With r2SCAN-D4//ωB97X-D3(BJ), we obtain for gaseous VCpF⁻ (quintet, anion of: (cyclopentadienyl)fluorovanadium) (remark: the triplet is spin-contaminated, so the true gap may differ much; a ground state's spin is unsure; the ion is at best metastable) a triplet–quintet electronic energy gap, E(triplet) − E(quintet) of 0.16 eV.